Computed values

Al₂Cs₃F₉ in R3m, #160 / DFT (LDA) / crystallographic density Dx: 4.48 g cm⁻³
K₃GaF₆ (potassium hexafluorogallate) in Fm3̄m, #225 / DFT-PBE / crystallographic density Dx: 2.87 g cm⁻³ / energy relative to competing phases: 18 meV atom⁻¹ / atomization energy per atom: 4.00 eV per atom
FeAsO₄ (ferric arsenate) in Cc, #9 / r2SCAN+U / crystallographic density Dx: 2.98 g cm⁻³ / energy relative to competing phases: 47 meV atom⁻¹; vs measured: FeAsO4 (monoclinic, P21/c): density = 4.32 g/cm³ (single crystal, specific gravity)
Br₆Cs₂HgIn in Fm3̄m, #225 / DFT-r2SCAN / crystallographic density Dx: 4.91 g cm⁻³ / energy relative to competing phases: 45 meV atom⁻¹ / atomization energy per atom: 2.55 eV per atom / Fermi-level density of states: 0.12 per eV per atom
Cd(OH)2 in Cmc21 / r2SCAN+D4 / crystallographic density Dx: 5.07 g cm⁻³ / energy relative to competing phases: 26 meV atom⁻¹; vs measured: Cd(OH)2 (hexagonal, P-3m1): density = 4.79 g/cm³
BeFe₂O₁₂Te₄ in I4̄2d, #122 / r2SCAN+U / crystallographic density Dx: 4.68 g cm⁻³ / energy relative to competing phases: 20 meV atom⁻¹
CsPF₆ (cesium hexafluorophosphate) in Fm3̄m, #225 / r2SCAN+rVV10 / crystallographic density Dx: 2.40 g cm⁻³ / energy relative to competing phases: 72 meV atom⁻¹ / atomization energy per atom: 4.19 eV per atom
As₂Ba₂Fe in Ibam, #72 / r2SCAN+rVV10 / crystallographic density Dx: 5.38 g cm⁻³ / energy relative to competing phases: 60 meV atom⁻¹ / atomization energy per atom: 4.09 eV per atom / Fermi-level density of states: 0.08 per eV per atom